(2×1)-reconstructed Si₀.₅Ge₀.₅(100) with each dimer atom capped by a single H, N atom (bonded to 3 C; one of 2 alike) of intact adsorbed 1,3-dimethylimidazol-2-ylidene, coverage = 0.82/nm2 | HSE06 ΔSCF on r2SCAN+rVV10 geometries (remark: one random arrangement of the alloy; at best metastable, as a reacted form is lower; a bond of the surface opens; less sure, as electrons probably drifted into a level that the hole pulls down) | N 1s XPS binding energy referred to the vacuum level of the surface before adsorption and calibrated to a single measured peak 406.65 eV
the reaction Rh(CH2CHCH2)3(g) + 3 AlH(CH3)2(g) → RhAl(s) + 2 Al(CH3)3(g) + 3 CH3CHCH2(g) | optB88-vdW//rev-vdW-DF2 (remark: this method missed its lab check, putting depositions too far uphill) | ΔE_elec of reaction -5.30 eV | Gibbs free energy change at 200 °C for gaseous reactants and products each at 1 bar -5.83 eV | Gibbs free energy change at 300 °C for gaseous reactants and products each at 1 bar -5.99 eV | Gibbs free energy change at 400 °C for gaseous reactants and products each at 1 bar -6.15 eV
the gas-phase ion-pair formation e⁻ + Ti(OMe)4 → Ti(OMe)3⁺ + OCH3⁻ + e⁻ | r2SCAN-D4//ωB97X-D3(BJ) (remark: not checked against measurements) | thermochemical threshold E_th(0 K) 9.06 eV
the reaction CH2CHCCH* → CH2CHCC* + H* on Al/Ir-terminated IrAl(110) | r2SCAN+rVV10//rev-vdW-DF2 (remark: not checked against measurements) | ΔE_r (each adsorbed species calculated separately) 0.53 eV
a-InGaZnO₄ at a low density of 5.24 g/cm³, In atom (with a share of the trapped electrons; neighbours O at 2.15, 2.23 and 2.40 Å; nearest metal Zn at 2.63 Å; 3.1 Å from the defect) at interstitial H (charge -1; as a hydroxyl; nearest metals Zn at 2.4 Å, Zn at 2.5 Å, Zn at 2.6 Å, In at 3.1 Å and Ga at 3.3 Å) | HSE06 ΔSCF on r2SCAN geometries (remark: not checked against measurements; a learned potential made the glass; metals trap two of the electrons, and in HSE06 such forms are almost never as stable as charge +1; includes a lasting rearrangement of the glass; without the cell's charged background, about 0.2 eV higher per unit of positive charge) | core-electron binding energy shift ΔCEBE of In 3d from the In mean in the defect-free film -0.10 eV
amorphous In-Ga-Zn-O (In:Ga:Zn = 3:1:2), O atom (bonded to 2 In, 1 Ga and 2 Zn; to 1 In, 1 Ga and 2 Zn without the defect; 3.29 Å from the defect) at interstitial H (charge -1; as H on metal; nearest metals In at 1.7 Å, Ga at 1.9 Å, Zn at 2.9 Å, Ga at 3.0 Å and Ga at 3.2 Å) | r2SCAN (remark: such values missed their lab check; a learned potential made the glass; usually not the lowest form at this charge; the sign means little, as η is near 1) | C_Q (e²qQ/h) of ¹⁷O -1.68 MHz | asymmetry parameter η of the electric field gradient tensor 0.99
MoO₂Br₂/SiH₄ thermal ALD of MoSi₂ (MoO₂Br₂ dosed first) on Si-terminated t-MoSi₂(112) (t = tetragonal), doses: 10 Pa for 2 s then 100 Pa for 10 s, with 5 s purges | a mean-field microkinetic model on r2SCAN+rVV10//rev-vdW-DF2 (worse than guessing on published processes) (remark: this model missed its lab check; some by-products' volatility is assumed; saturation is unsure, as dense layers rebuild the surface; no growth of MoSi2, with solid SiO2 favoured; that may be false, as this functional puts deposition too far uphill; not yet steady) | net growth per cycle (GPC) of Mo at 100 °C 0.00 atoms/nm² | net growth per cycle (GPC) of Si at 100 °C 0.014 atoms/nm²
surface reaction HCOOH(ads) + F(ads) → HCOO(ads) + HF(ads) on Mo(110) bearing 10.7 preadsorbed F per nm², 1.12 nm² surface supercell | harmonic transition-state theory on r2SCAN+rVV10//rev-vdW-DF2 (remark: the same calculation in rev-vdW-DF2 missed its lab check on clean surfaces' barriers; the layer rearranges into a higher form than its reference, and a lower one may exist; the layer has a lower arrangement that the search missed) | base-10 logarithm of the per-site forward rate constant in s⁻¹ at 200 °C and unit coverages 7.7 | base-10 logarithm of the per-site forward rate constant in s⁻¹ at 300 °C and unit coverages 8.6 | base-10 logarithm of the per-site forward rate constant in s⁻¹ at 400 °C and unit coverages 9.2
O adatom on Cu(100) | PBEsol (remark: not checked against measurements) | adatom adsorption energy, E_ads = E(slab+atom) − E(slab) − E(atom) -5.500 eV
regular Si-O bond near the interface of nitrided SiO2 on 4H-SiC(11-20), 0.7 Å into the amorphous SiO2 from interface 1, total charge 0, reaction: Si-O + H2 → Si-H + H-O | r2SCAN + transition-state theory with a kT/h prefactor (remark: one path at one site in one model; not checked against measurements) | log10 k_f (k_f in s⁻¹, ZPE-corrected) at 125 °C -18.5 | log10 k_f (k_f in s⁻¹, ZPE-corrected) at 400 °C -5.5 | log10 of the ZPE-corrected reverse rate constant in s⁻¹ at 125 °C 7.6 | log10 of the ZPE-corrected reverse rate constant in s⁻¹ at 400 °C 10.0
gaseous SiH2, name: silylene | B2GP-PLYP-D3(BJ)//ωB97X-D3(BJ) | IP_vert 9.33 eV | IP_ad 8.90 eV | EA_adiab 1.03 eV
solid Al(C5H6ClO2)3 (C5H6ClO2 has SMILES CC(=O)C(Cl)=C(C)[O-]), molecular solid crystallizing in C2/c, primitive cell containing 2 formula units | rev-vdW-DF2 | D_calc 1.565 g/cm³ | lattice constant along the unique axis 9.830 Å
free-standing (100) film of 5 cation layers cut from body-centred tetragonal (P42/mnm) GaN, indices defined for lattice constants 5.5, 5.5, 3.2 Å, nothing adsorbed | one-shot HSE06 on r2SCAN+rVV10 orbitals and geometries (remark: this method missed its lab check; the k-mesh can miss a band edge) | IP (bulk VBM, average of both sides) 6.47 eV
SiCl₂F adsorbed on the (010) surface of NiSi with mixed Ni/Si termination (lattice parameters b < a < c) | optB88-vdW//rev-vdW-DF2 (remark: the same calculation in rev-vdW-DF2 missed its lab check) | E_f (vs. HF(g), SiH₄(g), HCl(g), H₂(g)) -3.95 eV
clean ruthenium (0001) surface, reaction SiMe2Cl2 → SiC2H6* + Cl* + Cl* (SiMe2Cl2 = dichlorodimethylsilane), 1.01 nm² surface unit cell | rev-vdW-DF2//r2SCAN+rVV10 (remark: r2SCAN+rVV10 missed its lab check on barriers) | ΔE‡ (from the adsorbed state) 0.46 eV | transition-state energy relative to the separated reactants -0.22 eV
Cl elimination from cyclo[CH(SiCl₂)CHCHCHCH]* to give cyclo[CH(SiCl)CHCHCHCH]* + Cl* on the Si-terminated (011) face of PtSi (b < a < c) | harmonic transition-state theory on optB88-vdW//rev-vdW-DF2 (remark: the same calculation in rev-vdW-DF2 missed its lab check on barriers) | log10(k_f/s⁻¹) at 200 °C 7.8 | log10(k_f/s⁻¹) at 300 °C 8.7 | log10(k_f/s⁻¹) at 400 °C 9.4 | log10 of the backward rate constant in site⁻¹ s⁻¹ at 300 °C and unit coverages 6.7